DFT results

CdAsI (space group P21/m) was studied in r2SCAN+D3(BJ), where its formation energy equals -0.47 eV/atom.

Within RPA@r2SCAN, Ti₂CoAl₃ (space group R3̄m, No. 166) is found to have a formation energy of -0.41 eV/atom.

Within PBEsol, BaV₂HfO₆ (space group P4/mmm, No. 123) is found to have a formation energy of -2.56 eV/atom.

Within AM05, B₆P₂AsSb₃ (space group P3m1, No. 156) (remark: doubtful: it includes the strain energy of another functional's geometry) is found to have a formation energy of 0.19 eV/atom.

Within PBEsol, Sc2HfNiCu2Al3 (space group Imm2) is found to have a formation energy of -0.52 eV/atom.

Within HSE06+D3(BJ), C₆H₂Cl₂O₄ (space group P2₁/c, No. 14) (remark: doubtful: it includes the strain energy of another functional's geometry) is found to have a formation energy of -0.50 eV/atom.

Sr₂TiNbO₆ (space group C2/m, No. 12) was studied in SOGGA, where its formation energy equals -3.09 eV/atom.

Within MACE-MPA-0 (machine-learned potential), RuCo₂PdNi₄ (space group Pmmm, No. 47) is found to have a formation energy of 0.09 eV/atom.

Within SCAN+rVV10, Sc2ZrAs3 (space group I4/mmm) is found to have a formation energy of -1.46 eV/atom.

Within WC, Ti₂TaFe (space group P4/mmm, No. 123) (remark: doubtful: it includes the strain energy of another functional's geometry) is found to have a formation energy of -0.19 eV/atom.

Cr₄NbGa₃ (space group I4/mmm, No. 139) was studied in r2SCAN, where its formation energy equals -0.08 eV/atom.

Within MACE-MPA-0 (machine-learned potential), La4Sn2O (space group I4/mmm) is found to have a formation energy of -1.38 eV/atom.

Ti₈Fe₆IrRh (space group I4/mmm, No. 139) was studied in OFR2 (remark: doubtful: it includes the strain energy of another functional's geometry), where its formation energy equals -0.52 eV/atom.

InAl₂N₂As (space group P3m1, No. 156) was studied in HSE06 (remark: doubtful: it includes the strain energy of another functional's geometry), where its formation energy equals -0.77 eV/atom.

Sc₂Rh₄ZnPb (space group R3̄m, No. 166) was studied in rev-vdW-DF2 (remark: doubtful: it includes the strain energy of another functional's geometry), where its formation energy equals -0.64 eV/atom.

Within HSE06, Na₂MoOCl₅ (space group I4mm, No. 107) is found to have a formation energy of -1.49 eV/atom.

Within PET-MAD-S 1.6+D3(BJ) (machine-learned potential), ordered Ga₀.₈₇₅Al₀.₁₂₅Te₀.₂₅Se₀.₇₅ (space group P3m1, No. 156) is found to have a formation energy of -0.62 eV/atom.

YNiIn (space group P-62m) was studied in MS0 (remark: doubtful: it includes the strain energy of another functional's geometry), where its formation energy equals -0.57 eV/atom.

Within MS2, PdCu5 (space group P-62m) (remark: doubtful: it includes the strain energy of another functional's geometry) is found to have a formation energy of -0.04 eV/atom.

Ca₂LaPt₂PdPb₃ (space group Amm2, No. 38) was studied in PET-OMat-S (machine-learned potential), where its formation energy equals -0.75 eV/atom.

B2 LaSb was studied in LDA (remark: doubtful: it includes the strain energy of another functional's geometry), where its formation energy equals -1.00 eV/atom. As measured, LaSb (NaCl type, Fm-3m) has a formation enthalpy of -70.8 kcal/mol.

Within PET-OMat-S (machine-learned potential), MnCoFe₂Ni₂ (space group P2/m, No. 10) is found to have a formation energy of 0.00 eV/atom.

Ta₈Pt (space group I4/mmm, No. 139) was studied in PBEsol, where its formation energy equals -0.19 eV/atom.

HfSnVS6 (space group P312) was studied in PET-OMat-S (machine-learned potential) (remark: doubtful: it includes the strain energy of another functional's geometry), where its formation energy equals -0.84 eV/atom.

Within PET-OMat-S (machine-learned potential), HfTiMoCo (space group P4mm, No. 99) is found to have a formation energy of -0.22 eV/atom.

Within rSCAN, Ta₂MnPt₉ (space group P4/mmm, No. 123) (remark: doubtful: it includes the strain energy of another functional's geometry) is found to have a formation energy of -0.69 eV/atom.

Within r2SCAN, BiScO3 (space group R3m) is found to have a formation energy of -2.46 eV/atom.

HfGeO₄ (space group Cm, No. 8) was studied in MACE-MPA-0 (machine-learned potential), where its formation energy equals -2.63 eV/atom.

TaNbS₅ (space group Pm, No. 6) was studied in LAK (remark: doubtful: it includes the strain energy of another functional's geometry), where its formation energy equals -0.77 eV/atom.

CoNi₂Rh₃Al₆ (space group Pm, No. 6) was studied in MACE-MPA-0 (machine-learned potential), where its formation energy equals -0.86 eV/atom.

ZnCd5Se3Te3 (space group Pm) was studied in WC, where its formation energy equals -0.35 eV/atom.

Within OFR2, ordered HgSi₀.₂₅Ge₀.₇₅ (space group Pmm2, No. 25) (remark: doubtful: it includes the strain energy of another functional's geometry) is found to have a formation energy of 0.22 eV/atom.